Calculated properties

crystal; symmetry; theory; remark; ΔE_mix vs. P3m1 RbInBiH and P3m1 RbAlBiH [meV per atom]
Rb2AlInBi2H2; Pm; PBEsol0; doubtful: it includes the strain energy of another functional's geometry; 2.132